Computed values

Task: estimate the HSE06 result for a V_Hf center in monoclinic HfO2 (#14) (charge -3, spin 1/2, about C1 symmetry, nucleus: Hf with 7 O at 1.95 to 2.28 Å, 4.65 Å from the atom with the most spin) (remark: this charge is never the stable one).
Answer: net spin within the atom's Voronoi cell 0.000 electrons

Q: What does PBEsol on HSE06 geometries give for the (V_Ga–Sn_Ga) defect complex in wurtzite GaN (#186) (charge -1, spin 1/2, about C1 symmetry, nucleus: Sn with 4 N at 1.96 to 2.11 Å, part of the defect, 4.63 Å from the atom with the most spin)?
A: The net spin within the atom's Voronoi cell is 0.000 electrons.

Task: estimate the HSE06 result for a Ga_Al center in α-Al2O3 (charge +1, spin 1/2, about C1 symmetry, nucleus: Al with 6 O at 1.85 to 1.97 Å, 3.33 Å from the atom with the most spin).
Answer: net spin within the atom's Voronoi cell -0.001 electrons, s-projected spin magnetization within the atom's PAW sphere -0.001 electrons and integrated p spin density inside the atomic PAW sphere -0.001 electrons

Q: What does PBEsol on HSE06 geometries give for an Al_La center in hexagonal La2O3 (#164) (charge +1, spin 1/2, about Cs symmetry, nucleus: La with 7 O at 2.35 to 2.77 Å, 4.98 Å from the atom with the most spin, mean of 2 alike)?
A: The net spin within the atom's Voronoi cell is 0.000 electrons.

Task: estimate the PBEsol on HSE06 geometries result for B on Si's site next to P on Si's site in beta-Si3N4 (P63/m) (charge -1, spin 1/2, about C1 symmetry, nucleus: Si with 4 N at 1.73 to 1.74 Å, 4.89 Å from the atom with the most spin) (remark: this charge is never the stable one).
Answer: net spin within the atom's Voronoi cell 0.011 electrons

Task: estimate the r²SCAN on HSE06 geometries result for a C_i center in 4H-CSi (4H polytype, charge 0, spin 1, about Cs symmetry, nucleus: Si with 4 C at 1.85 to 1.89 Å, 5.33 Å from the atom with the most spin, mean of 4 alike).
Answer: net spin within the atom's Voronoi cell 0.015 electrons

Task: estimate the r²SCAN on HSE06 geometries result for a N_Si center in diamond cubic Si (#227) (charge 0, spin 1/2, about C3v symmetry, nucleus: Si with 3 Si at 2.32 Å, with the most spin).
Answer: net spin within the atom's Voronoi cell 0.538 electrons

Task: estimate the DD-PBE0 on HSE06 geometries result for a V_Sn center in rutile O2Sn (#136) (charge -3, spin 1/2, about C1 symmetry, nucleus: Sn with 6 O at 2.04 to 2.08 Å, 3.97 Å from the atom with the most spin).
Answer: net spin within the atom's Voronoi cell 0.000 electrons

Task: estimate the r²SCAN on HSE06 geometries result for the (V_Si–P_Ge) defect complex in zinc blende GeSi (an ordered alloy, charge -1, spin 1, about C3v symmetry, nucleus: P with 3 Si at 2.30 Å, part of the defect, 3.72 Å from the atom with the most spin) (remark: the ground state is unsure).
Answer: net spin within the atom's Voronoi cell 0.014 electrons

Q: What does r²SCAN on HSE06 geometries give for interstitial H in HfZrO4 (Pc) (polar orthorhombic phase, Hf and Zr in alternate (001) planes, charge 0, spin 1/2, about C1 symmetry, nucleus: Zr with 7 O at 2.10 to 2.29 Å and 1 H at 2.56 Å, with the most spin) (remark: this charge is never the stable one)?
A: The net spin within the atom's Voronoi cell is 0.319 electrons.

Task: estimate the PBEsol on HSE06 geometries result for B on Ge's site next to a vacancy of Ge in diamond-cubic Ge (Fd-3m) (at the measured lattice, charge 0, spin 1/2, about Cs symmetry, nucleus: Ge with 3 Ge at 2.45 to 2.47 Å, with the most spin) (remark: sensitive to the k-mesh).
Answer: net spin within the atom's Voronoi cell 0.294 electrons

Q: What does DD-PBE0 on HSE06 geometries give for Mg on Si's site next to P on Si's site in alpha-quartz SiO2 (P3221) (charge 0, spin 1/2, about C1 symmetry, nucleus: Si with 4 O at 1.58 to 1.64 Å, 4.02 Å from the atom with the most spin) (remark: HSE06, which gave the structure, may spread the hole too far)?
A: The net spin within the atom's Voronoi cell is 0.000 electrons.

Task: estimate the PBEsol on HSE06 geometries result for O on N's site next to a vacancy of N in wurtzite AlN (P63mc) (charge -1, spin 1/2, about Cs symmetry, nucleus: Al with 4 N at 1.88 to 1.91 Å, 3.44 Å from the atom with the most spin, mean of 2 alike).
Answer: net spin within the atom's Voronoi cell 0.006 electrons

Task: estimate the HSE06 result for a N_O center in GaInO4Zn (#10) (Ga and Zn ordered in rows, charge 0, spin 1/2, on the O site with 2 Ga and 2 Zn at a mean 2.03 Å, about Cs symmetry, nucleus: Ga with 4 O at 1.87 to 2.20 Å and 1 N at 1.92 Å, 1.92 Å from the atom with the most spin, mean of 2 alike).
Answer: net spin within the atom's Voronoi cell -0.007 electrons, s-projected spin magnetization within the atom's PAW sphere -0.007 electrons, integrated p spin density inside the atomic PAW sphere -0.009 electrons and integrated d spin density inside the atomic PAW sphere 0.004 electrons

Task: estimate the PBEsol on HSE06 geometries result for a N_O center in hafnon (HfO4Si) (charge +2, spin 1/2, about C1 symmetry, nucleus: Si with 3 O at 1.59 to 1.60 Å and 1 N at 1.84 Å, 1.84 Å from the atom with the most spin) (remark: a lower, rearranged state exists).
Answer: net spin within the atom's Voronoi cell 0.001 electrons